Simulation summary

Compound & Space group & Theory & Enthalpy of formation [eV/atom] & experiment \\
\hline
TlSr3Li & Pmmn & r2SCAN+rVV10 & -0.2 & - \\
Cu4MnTe4 & I-42m & r2SCAN & -0.2 & - \\
AgZn5 & P-62m & PBEsol & 0.0 & - \\
InCrCl6 & C2 & r2SCAN & -1.5 & - \\
SnSe2 & I-42d & r2SCAN & -0.4 & SnSe2 (P-3m1): formation enthalpy -124.7 kJ/mol, or -0.4308 eV/atom (298 K) \\
Pt3Fe13 & Pm-3m & r2SCAN & -0.2 & - \\
Ti8C4N3 & C2/m & r2SCAN & -1.4 & - \\
ZrSrP2 & R-3m & r2SCAN & -1.4 & - \\
Tb2TiO5 & Pnma & r2SCANh & -3.8 & - \\
VMgF5 & C2/c & r2SCAN & -3.5 & - \\
Ta2Se & P4/nmm & rev-vdW-DF2 & -0.5 & - \\
CdGeAsP & I212121 & r2SCAN+rVV10 & -0.1 & - \\
MgLa2GeO6 & P2_1/c & PBEsol & -2.9 & - \\
defect chalcopyrite Ga2HgTe4 & - & r2SCAN & -0.4 & - \\
Ca3BiP & Pm-3m & HSE06 & -1.1 & - \\
AlGaSb2 & P-4m2 & r2SCAN+rVV10 & -0.2 & - \\
L21 InCu2Er & - & r2SCAN & -0.4 & - \\
Gd2SiO5 & P21/c & r2SCAN & -3.6 & - \\
SrV13O18 & P1 & r2SCAN+U & -2.5 & - \\
Al3AgZr12 & P4/mmm & r2SCAN & -0.2 & - \\
MoTaCa2O6 & P2_1/m & r2SCAN & -3.0 & - \\
Cu4Mg8Ca & I4/mmm & r2SCAN & -0.1 & - \\
CrSCl & Pmmn & r2SCAN+rVV10 & -1.3 & - \\
AlIrSr2 & R3m & rev-vdW-DF2 & -0.5 & - \\
Lu3Sb2Se & Immm & r2SCAN & -1.4 & - \\
NiGe2 & Cmce & r2SCAN & -0.1 & - \\
Li3BiO4 & Pmn21 & r2SCAN & -1.6 & - \\
Fe6SiB2 & P-62m & r2SCAN & -0.1 & - \\
C6O3N6 & P2_1 & r2SCAN+rVV10 & 0.3 & - \\
Nd2CN3Cl & Cmmm & r2SCAN+rVV10 & -1.6 & - \\
KC2O2N5 & P2_1/c & r2SCAN & 0.0 & - \\
VZn2N3 & Cmc2_1 & r2SCAN & -0.6 & - \\